First-principles data

With r2SCAN, we obtain for GdH3 (gadolinium(III) hydride) (No. 194) a magnetic moment of 1.75 μB per atom.
Calculations on a 2D sheet of InSb2Te4 (two layers, turned 180°, Te over a deeper Te) with optPBE-vdW yield a bilayer E_bind per unit area of 0.341 J m⁻².
With PET-OMat-S (machine-learned potential), we obtain for TiTaV2Ge2 (No. 99) a formation energy per atom of -0.49 eV atom⁻¹.
Calculations on LaAlY2Ag4 (No. 123) (1 + 1 superlattice) with r2SCAN yield a formation energy per atom of -0.21 eV atom⁻¹.
With mBEEF, we obtain for Y4Zn2MgAl (P4/mmm) (2 + 2 superlattice) (remark: doubtful: it includes the strain energy of another functional's geometry) a formation energy per atom of -0.35 eV atom⁻¹.
With PBEsol, we obtain for Ca4Cu3Ag3Ga2 (No. 166) (2 + 2 superlattice) a V/N of 19.2 A^3/atom.
Calculations on TiAu2 (No. 191) with PET-OMat-S (machine-learned potential) yield a formation energy per atom of -0.34 eV atom⁻¹.
Calculations on RuPSe (No. 14) with mBJ yield a conduction-band effective mass of 1.31 m_e.
Calculations on TaNb2Si2 (No. 127) with PBEsol yield a V/N of 15.5 A^3/atom.
With r2SCAN, we obtain for ordered Mo1.5W1.5Ge (No. 155) (1 + 1 superlattice) a formation energy per atom of 0.01 eV atom⁻¹.
Calculations on IrCo2Ni2 (No. 85) (2 + 2 superlattice) with SevenNet-l3i5 (machine-learned potential) yield a bulk elastic modulus of 257 GPa.
With PET-MAD-S 1.6 (machine-learned potential), we obtain for Sr2AgPdAu8 (No. 187) (1 + 1 superlattice) a formation energy per atom of -0.47 eV atom⁻¹.
With r²SCAN+D3(BJ), we obtain for CsKCAs2 (No. 8) (1 + 1 superlattice) a calculated E_gap of 1.60 eV.
Calculations on Nb4C3 (No. 166) with PBEsol yield a formation energy per atom of -0.65 eV atom⁻¹.
With LDA+SOC, we obtain for fluorite-type gold dialuminide an electronic DOS in a window of about ±0.4 eV centered on the Fermi energy of 0.284 states/eV per atom.
Calculations on LiMgIr4Sn4 (No. 25) (1 + 1 superlattice) with optB88-vdW yield an electronic DOS in a window of about ±0.4 eV centered on the Fermi energy of 0.420 states/eV per atom.
With r2SCAN, we obtain for Hf2IrPdSi2 (No. 14) (2 + 2 superlattice) an electronic DOS in a window of about ±0.4 eV centered on the Fermi energy of 0.420 states/eV per atom.
Calculations on ScNiZn (No. 74) with r2SCAN yield a formation energy per atom of -0.43 eV atom⁻¹.
With mBEEF, we obtain for scheelite-type yttrium orthotantalate a conduction-band effective mass of 2.03 m_e.
With HSE06, we obtain for AgGa2S3Br (Cm) a conduction-band effective mass of 0.25 m_e.
With PBE0, we obtain for Pb3SnS4 (No. 25) a calculated E_gap of 1.44 eV.
With r2SCAN, we obtain for HfTaCr4 (No. 216) an electronic DOS in a window of about ±0.4 eV centered on the Fermi energy of 0.623 states/eV per atom.
With HSEsol, we obtain for CrMoP2 (No. 187) (2 + 2 superlattice) an electronic DOS in a window of about ±0.4 eV centered on the Fermi energy of 0.327 states/eV per atom, a modulus of rigidity (Hill average) of 177.4 GPa, a VRH-averaged elastic modulus E of 428.5 GPa, a Poisson's ratio (Voigt–Reuss–Hill average) of 0.208, an isotropic aggregate VP of 8.387 km s⁻¹ and a polycrystalline shear wave velocity of 5.093 km s⁻¹.
Calculations on Li4SiGeTe6 (Pmm2) (2 + 2 superlattice) with HSE06 yield an average distance between Ge and its 4 nearest neighbours of 2.614 angstrom.
Calculations on CrFeIr6 (No. 123) (1 + 1 superlattice) with HSE06 yield a calculated E_gap of 0.00 eV.
Calculations on Ni2Pd2Si (No. 65) (1 + 1 superlattice) with PET-OMat-S (machine-learned potential) yield a V/N of 13.7 A^3/atom.
With r2SCAN, we obtain for LiYbAg2SbP (P-3m1) (2 + 2 superlattice) a D_calc of 7.656 g/cm3, a mean nearest-neighbour distance of 2.720 angstrom, a lattice parameter along the a axis of 4.371 angstrom, a lattice parameter c of 14.38 angstrom, an average distance between P and its 10 nearest neighbours of 2.877 angstrom and an average distance between Sb and its 10 nearest neighbours of 3.039 angstrom.
Calculations on ordered Na2Si0.5Ge0.5O3 (No. 8) (1 + 1 superlattice) with evGW0@r²SCAN yield a calculated E_gap of 6.66 eV.
With CHGNet 0.3.0 (machine-learned potential), we obtain for ordered Mg0.5Zn0.5S (No. 156) (1 + 1 superlattice) a modulus of rigidity (Hill average) of 7.84 GPa, a VRH-averaged elastic modulus E of 22.38 GPa, a Poisson's ratio (Voigt–Reuss–Hill average) of 0.428, an isotropic aggregate VP of 4.583 km s⁻¹, a polycrystalline shear wave velocity of 1.630 km s⁻¹ and a Debye temperature (elastic) of 197.9 K.
With LDA, we obtain for TlInSb4 (No. 191) (1 + 1 superlattice) an electronic DOS in a window of about ±0.4 eV centered on the Fermi energy of 0.474 states/eV per atom.
Calculations on CrB-type YGe with HSE06 yield a calculated E_gap of 0.00 eV. When it is measured, the band gap is 0 eV (metallic, no gap).
With PBEsol, we obtain for HfPtCo4 (F-43m) (remark: doubtful) an electronic DOS in a window of about ±0.4 eV centered on the Fermi energy of 1.311 states/eV per atom.